First-principles data

- TaMoSe4 (Cm), sheet, 1 layer: LDA (VWN) electronic density of states near the Fermi level (within about 0.2 eV) 0.627 states/eV per atom
- B₂CoNi₃ (110) (Fmm2, No. 42), film 7.3 angstroms in thickness: DFT-LDA electronic density of states near the Fermi level (within about 0.2 eV) 0.955 states/eV per atom, electron spin polarization in an energy window around E_F -30.43 %, maximum local spin moment 0.906 μ_B
- CSnZr₂ MAX phase: r²SCAN electronic density of states near the Fermi level (within about 0.2 eV) 0.378 states/eV per atom
- AuSe₂Tl (100) (I-4m2, No. 119), film 5.5 angstroms in thickness: DFT-LDA (remark: doubtful: the cells may differ in a second way, such as a distortion that only some of them made, so their differences needn't come from the stated change) electronic density of states near the Fermi level (within about 0.2 eV) 0.739 states/eV per atom